crystal	symmetry	case	functional	remark	result	lab value
Mg$_6$RhAg	I4/mmm	-	r²SCAN	-	lattice constant a 4.592 Å; lattice constant c 14.54 Å	-
GaS (gallium(II) sulfide)	Pnnm	point defect V$_\text{S}$[0], simulation box of 64 atoms	HSE06	-	theoretical widest gap near the Fermi level 1.999 eV; theoretical gap between filled and empty levels 1.999 eV	undoped GaS (phase not stated): band gap = 2.5 eV (indirect, bulk)
Pd$_5$AuIn$_2$	I4/mmm	point defect V$_\text{Pd}$[0] (next to 2 Au, 4 In and 6 Pd), 32-atom cell, chemical potentials of the pure elements	r²SCAN	-	formation energy 1.2 eV	-
In$_3$Ga$_2$AsSb$_4$(0 1 0)	Cm	film thickness 6.7 Å	HSE06	-	theoretical band gap 0.7 eV	-
BaCo$_2$Si$_2$	-	slab cut parallel to the (101) plane, approximately 11 Å thick, indexed in the unit cell of the ordered structure	PBEsol+DMFT	-	largest lasting moment of a d shell in the paramagnet 0.177 μB; largest instantaneous moment of a d shell 1.362 μB; mass enhancement of the quasiparticles 1.265	-
IrPtCuAl	F$\bar{4}$3m	-	HSE06	doubtful	density of states within about 0.4 eV of the Fermi level 0.247 states/eV per atom	-
AgZn2Ga	R3m	-	PET-MAD-S 1.6 (machine-learned potential)	-	volume 16 Å³/atom	-
MnPt$_4$Ni$_5$(1 1 0)	P4/m	film thickness 8.4 Å	HSE06	doubtful	spin polarisation near the Fermi level -35.59 %	-